formula; space group; system; theory; remark; result
the gas-phase reaction WO2I2 + NH3 → WO2I(NH2) + HI; -; -; transition-state theory on ωB97M(2)//PBE0-D3(BJ); "not checked against measurements; the barrier from the reactants' complex may be much higher"; "base-10 logarithm of the per-molecule reaction rate in s⁻¹ at 200 °C and p(co-reactant) = 100 Pa -6.3; base-10 logarithm of the per-molecule reaction rate in s⁻¹ at 300 °C and p(co-reactant) = 100 Pa -4.8; base-10 logarithm of the per-molecule reaction rate in s⁻¹ at 400 °C and p(co-reactant) = 100 Pa -3.6"
reaction MoOCl4(g) + 2 CH3CH2OH(g) → Mo(s) + 2 CH3CHO(g) + 1/2 O2(g) + 4 HCl(g); -; -; RPBE//rev-vdW-DF2; this method missed its lab check, putting depositions too far uphill; "electronic reaction energy ΔEr 4.59 eV; reaction free energy at 200 °C with each gas at 1 bar 1.69 eV; reaction free energy at 300 °C with each gas at 1 bar 1.20 eV; reaction free energy at 400 °C with each gas at 1 bar 0.70 eV"
tetragonal (P42/nmc) Hf0.5Zr0.5O2 with Y on 6.25% of the cation sites and compensating vacancies on 1.56% of the O sites; -; clamped to the polar phase's (001) plane at -1% biaxial strain, in its own lowest orientation, one quasi-random Hf15Zr15Y2O63 cell; HSE06 on r²SCAN+rVV10 geometries; the same calculation in r2SCAN+rVV10 missed its lab check; total energy relative to the ferroelectric orthorhombic (Pca2_1) film 22.4 meV per formula unit
HfZrO4; No. 7; (H_i + Ga_Hf) complex, polar orthorhombic phase, Hf and Zr in alternate (001) planes, charge -2, C1 symmetry, local vibrational mode: the highest of 3; PBEsol at r²SCAN's lattice; the structure may be metastable in r2SCAN; vibrational frequency in the harmonic approximation 1474 cm-1
dissociation of adsorbed BHCl into adsorbed BH and Cl on Ir(111); -; -; RPBE//rev-vdW-DF2; -; activation energy from the adsorbed reactant 0.10 eV
a-SiO2 with an OH site density of 4.1 sites/nm²; -; "reaction [C5H13O2Si]* + Mo(cht)(CO)3 → [C5H13O2Si]Mo(cht)(CO)2* + CO (Mo(cht)(CO)3 = tricarbonyl(cycloheptatriene)molybdenum) at a full inhibitor layer of trimethoxy(propyl)silane (bound by Si(nPr)(OMe)3 + H* → SiC5H13O2* + CH4O; 2.8 per nm²), less one molecule per cell,, 1.45 nm² supercell, gas pressure 10 Pa"; transition-state theory on rev-vdW-DF2//r²SCAN+rVV10; "not checked against measurements; from a constrained structure, not a true saddle; one patch of a glass that a learned potential made; the constraint may raise the top; the slab has a lower form; with estimated vibrations"; "log10(net TOF / s⁻¹) at 150 °C, without competing reactions -17.3; log10(net TOF / s⁻¹) at 250 °C, without competing reactions -14.3; log10(net TOF / s⁻¹) at 350 °C, without competing reactions -12.2"
bare W(110); -; "reaction HfI4 → HfI3* + I* at a full inhibitor layer of 3-hexyne (bound by hexyne → C6H9* + ½ H2; 3.4 per nm²), less one molecule per cell,, 1.48 nm² cell"; r²SCAN+rVV10; not checked against measurements; ΔE_rxn (separated reactants → adsorbed products) -2.56 eV
β-Si3N4; -; Au_Si defect, ground-state structure at each charge state q; DD-r²SCAN; "the spin is unsure; not checked against measurements"; "lowest principal elastic dipole moment at charge -1 and EF = Ev (positive sign: defect expands the lattice) 6.8 eV; median eigenvalue of Pij for q = -1 and EF = Ev (positive = lattice expansion) 19.3 eV; P_max(q = -1, EF = E_VBM), largest eigenvalue of the elastic dipole tensor (positive = expansion) 27.3 eV"